{"compound": "Ni3Al4", "space_group": "C2/m", "method": "GGA-PBE", "a [Å]": 11.44, "length of lattice vector b [Å]": 3.882, "unit-cell edge length c [Å]": 4.782, "ρ_calc [g/cc]": 4.655, "average nearest-neighbor distance [Å]": 2.415, "conventional-cell β [°]": 107.5}
{"compound": "Si4GeSn3", "space_group": "P2", "system": "Bi substituting for Si (site 1 of 3), 25% Bi", "method": "r2SCAN meta-GGA", "a [Å]": 6.209, "length of lattice vector b [Å]": 5.851, "unit-cell edge length c [Å]": 6.234, "average of the 4 shortest interatomic distances from the doping site [Å]": 2.798, "change in average atomic volume [%]": 10.54}
{"compound": "HfZrTi2Si8", "space_group": "Cm", "system": "Nb substituting for Ti, 1 in 4", "method": "r2SCAN meta-GGA", "a [Å]": 7.199, "length of lattice vector b [Å]": 7.230, "unit-cell edge length c [Å]": 7.334, "average of the 10 shortest interatomic distances from the doping site [Å]": 2.702, "change in average atomic volume [%]": 0.554}
{"compound": "W3Se5S", "system": "sheet", "method": "GGA-PBEsol", "a [Å]": 5.626, "vertical distance between the top and bottom atoms [Å]": 3.396}
{"compound": "MoTe2", "system": "2D slab", "method": "GGA-PBE", "a [Å]": 3.546, "vertical distance between the top and bottom atoms [Å]": 3.612}
{"compound": "VGe3", "space_group": "#223", "system": "Al_Ge defect, 1 in 24", "method": "GGA-PBE", "a [Å]": 5.087, "average of the 14 shortest interatomic distances from the doping site [Å]": 2.938, "change in average atomic volume [%]": -0.402}
{"compound": "PtPdSi2", "space_group": "Pmc21", "method": "GGA-PBE", "a [Å]": 3.550, "length of lattice vector b [Å]": 6.079, "unit-cell edge length c [Å]": 5.636, "ρ_calc [g/cc]": 9.767, "average nearest-neighbor distance [Å]": 2.447, "shortest interatomic distance [Å]": 2.427}
{"compound": "HfGeTi2O8", "space_group": "#143", "system": "N_O defect (next to 1 Hf and 1 Ti), 4.17% N", "method": "r2SCAN meta-GGA", "a [Å]": 5.933, "unit-cell edge length c [Å]": 9.722, "average of the 2 shortest interatomic distances from the doping site [Å]": 1.960, "change in average atomic volume [%]": 0.698}
{"compound": "Ba2AsSbO6", "space_group": "#123", "method": "GGA-PBEsol", "a [Å]": 4.108, "unit-cell edge length c [Å]": 8.275, "ρ_calc [g/cc]": 6.745, "average nearest-neighbor distance [Å]": 2.196, "average bond length from As to its 6 closest atoms [Å]": 2.078}
{"compound": "MgSnAs2", "space_group": "#160", "method": "GGA-PBEsol", "a [Å]": 4.290, "unit-cell edge length c [Å]": 20.77}
{"compound": "bcc Fe", "space_group": "Im-3m", "system": "Hf substituting for Fe, 3.12% Hf", "method": "GGA-PBE", "a [Å]": 2.866, "average of the 8 shortest interatomic distances from the doping site [Å]": 2.569, "change in average atomic volume [%]": 2.515}
{"compound": "Pb4SnSe5", "space_group": "#139", "method": "GGA-PBEsol", "a [Å]": 4.292, "unit-cell edge length c [Å]": 30.39, "ρ_calc [g/cc]": 7.963, "average nearest-neighbor distance [Å]": 3.017, "shortest interatomic distance [Å]": 2.983}
{"compound": "Rb3TaO8", "space_group": "I-42m", "expt.": "a = 7.06, c = 8.07 Å (K3CrO8 type)", "method": "DFT-LDA", "a [Å]": 6.927, "unit-cell edge length c [Å]": 7.654, "ρ_calc [g/cc]": 5.112, "average nearest-neighbor distance [Å]": 1.827, "average bond length from Rb to its 8 closest atoms [Å]": 2.852}
{"compound": "Sb2SSeI2", "space_group": "#31", "system": "Mg_Sb defect (3-fold site), 1 in 8", "method": "PBE+D3(BJ)", "a [Å]": 4.013, "length of lattice vector b [Å]": 8.671, "unit-cell edge length c [Å]": 10.26, "average of the 3 shortest interatomic distances from the doping site [Å]": 2.593, "change in average atomic volume [%]": -0.337}
{"compound": "TaNbP4", "space_group": "Cm", "method": "GGA-PBE", "a [Å]": 8.899, "length of lattice vector b [Å]": 3.287, "unit-cell edge length c [Å]": 7.552, "ρ_calc [g/cc]": 6.846, "average nearest-neighbor distance [Å]": 2.468, "conventional-cell β [°]": 119.1}
{"compound": "Cd2Sn2AsP3", "space_group": "#5", "method": "r2SCAN meta-GGA", "a [Å]": 13.12, "length of lattice vector b [Å]": 5.973, "unit-cell edge length c [Å]": 6.002}